Crystal, Case, Functional, Remark, Result
PhSH adsorbed on amorphous SiO2 with 4.1 Si-CH3 per nm², "intact molecule, surface coverage 0.69 nm^-2", ωB97M-V//r2SCAN+rVV10, "not checked against measurements; one small patch, and a learned potential made the glass", adsorption energy (negative if bound) -0.86 eV
"a-InGaZnO4 (low density, 4.75 g/cc)", "O atom (neighbours Ga at 1.81 Å (which has 4 O), Zn at 1.99 Å (4 O), In at 2.04 Å (3 O); 2.85 Å from the defect) at an O vacancy holding one H (charge 0; as H on metal; the missing O was bonded to 2 In and 1 Ga; nearest metals Ga at 1.7 Å, In at 1.9 Å, Ga at 3.3 Å, In at 3.4 Å and Zn at 3.7 Å)", DFT-r2SCAN, not checked against measurements; a learned potential made the glass; this form is never the stable one in HSE06, isotropic ¹⁷O hyperfine coupling -63.3 MHz; principal ¹⁷O hyperfine value (smallest in size) -48.0 MHz; principal ¹⁷O hyperfine value (middle in size) -48.6 MHz; principal ¹⁷O hyperfine value (largest in size) -93.2 MHz